First-principles data

Bi4Sb4S6TeSe5 [Pm] was studied in DFT-LDA (remark: doubtful: it includes the strain energy of another functional's geometry), where its alloy formation enthalpy from the R3m parent compounds Bi$_{2}$Sb$_{2}$S$_{3}$Te$_{3}$ and Bi$_{2}$Sb$_{2}$S$_{3}$Se$_{3}$ equals 5.663 meV per atom.